Crystal; Space group; Theory; Result
YAuOSe; #129; r²SCAN; "selenium electric field gradient (Vzz) 25.0 ×10²¹ V/m²; electric field gradient asymmetry η at the selenium nucleus 0.00"
BaLaCuRuO₆; #82; r2SCAN+U; "barium electric field gradient (Vzz) -3.80 ×10²¹ V/m²; electric field gradient asymmetry η at the barium nucleus 0.00; Ba quadrupolar coupling constant CQ (absolute value) 21.7 MHz; frequency of the uppermost Ba NQR line 10.8 MHz; lanthanum electric field gradient (Vzz) -13.6 ×10²¹ V/m²; electric field gradient asymmetry η at the lanthanum nucleus 0.00"